According to r2SCAN, NiZnGa (space group Pnma) has a net magnetic moment of 0.0 μB per atom.

At the r2SCAN level, YSb₃Te₆ (space group P2₁/m) shows a net magnetic moment of 0.0 μB per atom.

At the r2SCAN+rVV10 level, NdGaSb2 (space group I-42d) (remark: 4f moments left out) shows a net magnetic moment of 0.0 μB per atom.

According to r2SCAN, Co₄GaSe₈ (space group F4̄3m) has a net magnetic moment of 0.0 μB per atom.

According to r2SCAN+rVV10, LaZrTa₃O₁₁ (space group C2) has a net magnetic moment of 0.0 μB per atom.

At the r2SCAN level, Ge-III shows a net magnetic moment of 0.0 μB per atom.

According to HSE06, K₄UO₅ (space group P1̄) has a net magnetic moment of 0.0 μB per atom.

At the r2SCAN level, Li2GeS3 (space group P61) shows a net magnetic moment of 0.0 μB per atom.

At the HSE06 level, GdY₃Fe₄O₁₂ (space group Pm) (remark: the magnetic order is undecided) shows a net magnetic moment of 0.3 μB per atom.

At the r2SCAN level, Ta₁₈AgGe₁₁ (space group C2) shows a net magnetic moment of 0.0 μB per atom.

According to r2SCAN, Y₂Cu₂Sn (space group Cmmm) has a net magnetic moment of 0.0 μB per atom.

According to HSE06+D3, PTe₁₆Se₇O₅₆ (space group Cm) has a net magnetic moment of 0.0 μB per atom.

At the r2SCAN level, Sr3Pt4In4 (space group Immm) shows a net magnetic moment of 0.0 μB per atom.

According to r2SCAN, Nb3B2 (space group P4/mbm) has a net magnetic moment of 0.0 μB per atom.

According to r2SCAN, Hf3GaC (space group Pm-3m) has a net magnetic moment of 0.0 μB per atom.

According to r2SCAN, Hf₇Ru(P₂O₇)₈ (space group P1) (remark: the magnetic order is undecided) has a net magnetic moment of 0.0 μB per atom.

At the r2SCAN+U level, Mn₃OF₅ (space group C2/m) shows a net magnetic moment of 0.0 μB per atom.

According to r2SCAN, LaZnSn (space group P6₃/mmc) has a net magnetic moment of 0.0 μB per atom.

According to r2SCAN, LaIr2O6 (space group P-31m) has a net magnetic moment of 0.0 μB per atom.

According to r2SCAN+rVV10, RuO4 (space group P-43n) has a net magnetic moment of 0.0 μB per atom.

At the r2SCAN+rVV10 level, Ca₂GaGeN (space group P2₁/m) shows a net magnetic moment of 0.0 μB per atom.

At the r2SCAN level, Sr₆In₂N (space group Fm3̄m) shows a net magnetic moment of 0.3 μB per atom.

According to PBEsol, Th₂Tl (space group I4/mcm) has a net magnetic moment of 0.0 μB per atom.

According to r2SCAN, FeCo5Ga4 (space group P4/mmm) has a net magnetic moment of 0.5 μB per atom.

At the HSE06+D3 level, kochkarite (PbBi₄Te₇) (space group P3̄m1) shows a net magnetic moment of 0.0 μB per atom.

According to r2SCAN, Sc3AlSi2 (space group Cmcm) has a net magnetic moment of 0.0 μB per atom.

At the r2SCAN level, Y2Ni2Cu15 (space group R-3m) shows a net magnetic moment of 0.0 μB per atom.

At the r2SCAN+rVV10 level, TaNiTe₂ (space group Pmna) shows a net magnetic moment of 0.0 μB per atom.

At the r2SCAN level, La5GaSn2 (space group I4/mcm) shows a net magnetic moment of 0.3 μB per atom.

At the r2SCAN level, HfZr₂ (space group P6/mmm) shows a net magnetic moment of 0.0 μB per atom.

According to r2SCAN+rVV10, Sr2TmNbO6 (space group Imm2) (remark: 4f moments left out) has a net magnetic moment of 0.0 μB per atom.

According to HSE06, Cs₂NaLaH₆ (space group Fm3̄m) has a net magnetic moment of 0.0 μB per atom.